Within PBEsol, Au3RhV4 (I4/mmm) (cell parameters taken from Ta4RhAu3) is found to have a net spin moment of 0.00 μ_B/atom.
Pd2SnY (Fm-3m) (pressure: 2.5 GPa) was studied in r²SCAN, where its lowest optical-branch frequency at the BZ center (negative for an imaginary mode) equals 67.38 cm⁻¹ and its electronic mean free path ℓ at 300 K equals 2.438 nm.
Within PBEsol, BaSrCu2Si2 (P-3m1) (on the lattice of BaCaCu2Si2) is found to have a c-axis resistivity scaling figure of merit (ρ_0λ) of 39.01 10⁻¹⁶ Ω m².
Within PET-OMat-S (machine-learned potential), C6Si5W (P3m1) is found to have a lowest optical-branch frequency at the BZ center (negative for an imaginary mode) of 74.16 cm⁻¹.
Within LDA, AlAs4GaIn2 (R3m) (remark: doubtful: it includes the strain energy of another functional's geometry) is found to have an enthalpy of formation of -0.28 eV atom⁻¹.
Within LDA, SrSnBr6 (Fm-3m) is found to have an average volume per atom of 42.1 Å³/atom.
Ge2Ti2VZr (P-4m2) (-1% (001) biaxial strain) was studied in PBEsol+DMFT, where its largest long-lived d-shell local moment in the paramagnetic state equals 0.446 μ_B, its largest instantaneous d-shell moment m_inst equals 1.945 μ_B and its quasi-particle mass in units of the bare band mass equals 1.277.
Al3Cu2Rh (Cmmm) was studied in SCAN+rVV10, where its average volume per atom equals 12.7 Å³/atom.